First-principles data

RPBE run on diffusion of the interstitial Al along the (11-22) twin boundary in WC-type TaN (remark: not checked against measurements; some host atoms leave their sites in the lowest form) finished: segregation energy referenced to the identical defect in bulk TaN (negative values favor segregation) = -8.97 eV